Simulation summary

crystal  space group  case  functional  remark  result
Ru6Pt6CuNi3  Fmm2  lattice parameters set to Ru6Co6CuNi3 values  r2SCAN+rVV10  -  DOS near EF (about ±0.4 eV) 1.053 states/eV per atom
V11Co  Immm  -2.4% uniaxial deformation along [001]  r2SCAN  -  DOS near EF (about ±0.4 eV) 1.199 states/eV per atom; strain energy Es 2.299 meV/atom; uniaxial stress σ (positive in tension) -2.780 GPa
Sc3Cu2Cd  P4/mmm  -  PET-OMAD-S (machine-learned potential)  -  volume 18.1 Å3/atom
Ti12CO3N2  Cmm2  at 2.5 GPa  HSE03  -  calculated energy band gap 0.00 eV
YInHf2O7  Imma  lattice parameters set to YInIr2O7 values  PBEsol  -  G_VRH 94.50 GPa; Young's modulus E in the Hill approximation 252.2 GPa; Poisson's ratio νH in the Hill approximation 0.335; longitudinal wave velocity of the polycrystalline aggregate 6.573 km/s; polycrystalline transverse sound velocity 3.276 km/s
bcc sulfur hexafluoride  -  under 6 GPa  HSE06+D3  doubtful: two programs disagree under rev-vdW-DF2  ΔV/V -18.66 %
HfMn2Ni9  P4/mmm  -  r2SCAN  -  magnetization M 0.94 μ_B/atom
Zr3TiSe8  P-43m  -  HSE12  -  calculated minimum direct band gap 1.345 eV